DFT results

Compound, Symmetry, System, observed, Functional, Remark, Result
W2MoSe2Te4, P3m1, -, -, DFT-LDA, -, calculated smallest direct gap 0.264 eV
K3AlF6, I4/m, -, -, r2SCAN0, -, calculated smallest direct gap 10.03 eV
Ge6SSe3Te2, P3m1, -, -, DFT-LDA, -, calculated smallest direct gap 0.604 eV
magnesium zirconium selenide MgZrSe2, P6_3/mmc, -, -, DFT-LDA, -, calculated smallest direct gap 0.915 eV
Sn6H16O4P2, P-1, -, -, HSE06+D3(BJ), -, calculated smallest direct gap 3.107 eV; hole mass (harmonic mean over directions) 1.410 m_e
FeGa3 intermetallic, P4_2/mnm, -, -, hybrid DFT (HSE06), -, calculated smallest direct gap 1.576 eV
HI3, P2_1/m, -, -, rev-vdW-DF2, -, calculated smallest direct gap 0.385 eV
Bi2O2Te, I4/mmm, -, -, hybrid DFT (HSE06), doubtful, calculated smallest direct gap 1.718 eV
ZrPt2Se6, C2/m, -, -, DFT-LDA, -, calculated smallest direct gap 0.535 eV
MgPb2Sn3Te5Se, Cm, -, -, hybrid DFT (HSE06), -, calculated smallest direct gap 1.044 eV
SrCu2SiSe4, I222, -, -, evGW@r2SCAN, -, calculated smallest direct gap 1.354 eV; median energy of the optical transitions 6.167 eV
Li4HF3, Pm-3m, under uniaxial strain of +1.5% in the [111] direction, -, hybrid DFT (HSE06), -, "calculated smallest direct gap 8.552 eV; energy relative to the unstrained cell 0.583 meV/atom; uniaxial stress, positive in tension 2.084 GPa"
Cd2ZnS2Se, P3m1, -, -, WC, -, calculated smallest direct gap 0.538 eV
C6H2F4O2, P2_1/c, ε_biax = +3% in the (010) plane, -, HSE06+D3(BJ), -, "calculated smallest direct gap 4.320 eV; energy relative to the unstrained cell 1.786 meV/atom; mean in-plane stress, positive in tension 0.837 GPa"
LiMnPO5, P-1, -, -, evGW@r2SCAN, -, calculated smallest direct gap 3.828 eV
GeAsSe, Pnna, "+4.5% uniaxial strain along [100], other dimensions held", -, HSE06+D3(BJ), -, calculated smallest direct gap 2.252 eV
scandium indium nitride Sc4In3N7, I4/mmm, -, -, SOGGA11-X, -, calculated smallest direct gap 3.510 eV; median energy of the optical transitions 8.470 eV
GeSe2, P4_12_12, -, GeSe2 (P21/c): band gap = 2.5 eV (crystalline), HSEsol, -, calculated smallest direct gap 2.337 eV
C12H4N2O2, P-1, -, -, HSE06+D3, -, calculated smallest direct gap 1.176 eV
bismuth tungsten oxide Bi2WO6, Aea2, ε_biax = +2% in the (100) plane, -, DD-RSH-CAM, -, calculated smallest direct gap 4.453 eV
CdGa4P4S, R3m, "+1.5% biaxial strain in the (10-10) plane, other dimensions held", -, DFT (PBEsol), -, calculated smallest direct gap 1.177 eV
Cd2TeSO8, P-4m2, -, -, DFT (r2SCAN), -, calculated smallest direct gap 2.778 eV
SiPH6F, R3m, -, -, M11-L, -, calculated smallest direct gap 3.855 eV
SrB2O3F2, P31m, -, -, hybrid DFT (HSE06), -, calculated smallest direct gap 9.552 eV